Simulation summary

## InAlGa₂P₄ (#8)
GGA-PBE results
average volume per atom: 22 Å3/atom

## ZrN (P-3m1)
SCAN results
electronic density of states near the Fermi level (within about 0.4 eV): 0.322 states/eV per atom

## Sn₂Si₃C₂Ge₃(010) surface (#8), t_film = 3.8 Å
r²SCAN results
remark: doubtful: it includes the strain energy of another functional's geometry
E_surf: 0.8 J m⁻²

## NbO₂(100) surface (#12), t_film = 18.5 Å
GGA-PBE results
electronic density of states near the Fermi level (within about 0.2 eV): 0.336 states/eV per atom

## MgHgS₂(110) surface (#123), t_film = 10.9 Å
r²SCAN results
E_surf: 0.3 J m⁻²

## WSiC₂(112̄0) surface (#186), t_film = 7.8 Å
r²SCAN results
workfunction: 4.7 eV

## ZrSnS₂Se₂ (#10), ultrathin sheet, 1 monolayer
LDA (VWN) results
remark: doubtful
electronic density of states near the Fermi level (within about 0.2 eV): 0.169 states/eV per atom

## Ga₂Te₂S (#9)
PBE+D3(BJ) results
average volume per atom: 28 Å3/atom